DFT results

At the GAM level, the (001) monoclinic MnPd10 surface (space group C2/m, no. 12) (11.8-Å-thick slab) shows a mean density of states in a window of roughly ±0.2 eV centred on E_F of 1.339 states/eV per atom, a near-E_F spin polarization of -27.88 % and a maximum spin magnetic moment on a single atom of 4.087 Bohr magnetons.